Calculated properties

With r2SCAN+rVV10, we obtain for the reaction S-S + HBr → S-Br + H-S of one molecule with one S-S bond in amorphous GeS2 (at one 2.06 Å bond picked for a low product, with the attacked S bonded to 1 S and 1 Ge, and the leaving S to 1 S and 1 Ge at an angle of 114° to the bond) (remark: a learned potential made the glass) a zero-point correction ΔE$_{ZPE}$ for the intact molecule adjacent to the bond before reaction (vs. isolated molecule and pristine glass) of 0.02 eV, a ZPE of the transition state minus that of the free gas and the empty glass of 0.07 eV and a ΔZPE of reaction (vs. free molecule + bare glass) of 0.07 eV.
With r2SCAN+rVV10, we obtain for the reaction Si-CH3 + HBr → Si-Br + CH4 of one molecule with one Si-CH3 bond in p-OSG (SiCOH) with 2 CH3 per 3 Si (cell composition Si$_{27}$C$_{18}$O$_{45}$H$_{54}$) (for one representative 1.84 Å Si–C bond, attacked Si coordinated by 3 O and 1 C, leaving C by 3 H and 1 Si, at 110°, 111° and 111° to the breaking bond) (remark: the glass is a bond-switching model) a zero-point correction ΔE$_{ZPE}$ for the intact molecule adjacent to the bond before reaction (vs. isolated molecule and pristine glass) of 0.05 eV, a ZPE of the transition state minus that of the free gas and the empty glass of 0.07 eV and a ΔZPE of reaction (free gas + empty glass → reacted glass + gas-phase by-product) of 0.08 eV.
With r2SCAN+rVV10, we obtain for the reaction La-O + NH3 → La-NH2 + H-O of one molecule with one La-O bond in amorphous-phase La$_2$O$_3$ (for one 2.46 Å bond chosen as representative, with 7 O around the La under attack and 4 La around the leaving O, at 104°, 106° and 135° to the bond) (remark: a learned potential made the glass; other bonds change too; includes a lasting rearrangement of the glass) a zero-point correction ΔE$_{ZPE}$ for the intact molecule adjacent to the bond before reaction (vs. isolated molecule and pristine glass) of 0.09 eV.
With r2SCAN+rVV10, we obtain for the reaction Al-O + NH3 → Al-NH2 + H-O of one molecule with one Al-O bond in amorphous-phase LaAlO$_3$ (for one 1.78 Å Al–O bond chosen for a low-energy transition state, attacked Al bonded to 4 O, leaving O bonded to 2 Al and 2 La at 99°, 109° and 136° to that bond) (remark: a learned potential made the glass; other bonds change too; includes a lasting rearrangement of the glass) a zero-point correction ΔE$_{ZPE}$ for the intact molecule adjacent to the bond before reaction (vs. isolated molecule and pristine glass) of 0.13 eV, a ZPE of the transition state minus that of the free gas and the empty glass of -0.02 eV and a ΔZPE of reaction (vs. free molecule + bare glass) of 0.08 eV.
With r2SCAN+rVV10, we obtain for the reaction Ga-O + NH3 → Ga-NH2 + H-O of one molecule with one Ga-O bond in amorphous-phase Ga$_2$O$_3$ (at a typical 1.88 Å bond making Ga–O–Ga angles of 123° and 136°, target Ga bonded to 4 O, leaving O to 3 Ga) (remark: a learned potential made the glass; other bonds change too) a zero-point correction ΔE$_{ZPE}$ for the intact molecule adjacent to the bond before reaction (vs. isolated molecule and pristine glass) of 0.17 eV.
With r2SCAN+rVV10, we obtain for the reaction P-O + HBr → P-Br + H-O of one molecule with one P-O bond in phosphosilicate glass with one P to eight Si (modelled as Si32P4O74) (at one 1.58 Å bond picked for a low transition state and for a low product, with the attacked P bonded to 4 O, and the leaving O to 1 P and 1 Si at an angle of 143° to the bond) (remark: the glass is a bond-switching model) a zero-point correction ΔE$_{ZPE}$ for the intact molecule adjacent to the bond before reaction (vs. isolated molecule and pristine glass) of 0.04 eV and a ΔZPE of reaction (vs. free molecule + bare glass) of 0.14 eV.